Simulation summary

| formula | space group | case | theory | WF [eV] |
|---|---|---|---|---|
| Rh4MoZr5(110) surface | No. 123 | 9.3 Å film | r²SCAN | 3.94 |